{"compound": "strontium cobalt tungstate(10-1) surface", "space_group": "P21/c", "system": "outermost layer O, subsurface O and O, from the bulk band edges", "method": "r2SCAN+U", "ionization potential [eV]": 5.9}
{"compound": "Sr2(O2)F2(11-1) surface", "space_group": "C2/m", "system": "outermost layer F, subsurface O, from the bulk band edges", "method": "r2SCAN", "ionization potential [eV]": 4.7}
{"compound": "ScAlCO", "space_group": "R-3m", "system": "(10-11) surface, ending in half a plane of Sc over O, from the bulk band edges", "method": "HSE06", "ionization potential [eV]": 3.1}
{"compound": "Y2MnO4(AsO4)", "space_group": "I-4m2", "system": "(110) surface, ending in 2 O over YAs, from the bulk band edges", "method": "r2SCAN+U", "ionization potential [eV]": 7.4}
{"compound": "strontium iron niobate(110) surface", "space_group": "Fm-3m", "system": "outermost layer half a layer of O, subsurface Sr2FeNbO2, from the bulk band edges", "method": "r2SCAN+U", "ionization potential [eV]": 6.6}
{"compound": "yavapaiite-type BaGe(PO4)2", "space_group": "C2/m", "system": "(100) surface, ending in O over O and P, from the bulk band edges", "method": "HSE06", "ionization potential [eV]": 10.1}
{"compound": "Ag3InGa2Se6(110) surface", "space_group": "I-4", "system": "outermost layer 3 Se, subsurface Ag3In2Ga, from the bulk band edges", "method": "r2SCAN+rVV10", "ionization potential [eV]": 5.7}
{"compound": "La2SiO4Se", "space_group": "Pbcm", "system": "(010) surface, ending in La over 2 O, from the bulk band edges", "method": "HSE06", "ionization potential [eV]": 4.4}
{"compound": "SrMn(SeO3)2(010) surface", "space_group": "P21/c", "system": "outermost layer O, subsurface half a layer of Se, O and SrO, from the bulk band edges", "method": "HSE06", "ionization potential [eV]": 7.3}
{"compound": "Sr3As4", "space_group": "Fdd2", "system": "(010) surface, ending in SrAs over SrAs2, from the bulk band edges", "method": "r2SCAN+rVV10", "ionization potential [eV]": 3.6}
{"compound": "C6H15NO8", "space_group": "P21", "system": "(001) surface, ending in H (out of CH) over H, N, half a plane of H, half a plane of H, H, C, C (out of CH) and H2O, from the bulk band edges", "method": "HSE06", "ionization potential [eV]": 5.5}
{"compound": "Sr2NiTeO6", "space_group": "Fm-3m", "system": "(110) surface, ending in 2 O over Sr2NiTeO2, from the bulk band edges", "method": "HSE06", "ionization potential [eV]": 7.4}
{"compound": "BiRhS", "space_group": "P213", "system": "(210) surface, ending in Rh over Bi2S2, from the bulk band edges", "method": "r2SCAN", "ionization potential [eV]": 4.8}
{"compound": "Sr2FeSbO6(001) surface", "space_group": "I4/m", "system": "outermost layer Sr2O2, subsurface FeSbO4, from the bulk band edges", "method": "r2SCAN+U", "ionization potential [eV]": 3.9}
{"compound": "Sc3WO7(001) surface", "space_group": "C2221", "system": "outermost layer Sc2O3, subsurface 2 O, from the bulk band edges", "method": "r2SCAN+U", "ionization potential [eV]": 4.0}
{"compound": "Gd5Y11O24(01-1) surface", "space_group": "P1", "system": "outermost layer O, subsurface GdO, O and Y2O, from the bulk band edges", "method": "HSE06", "ionization potential [eV]": 5.8}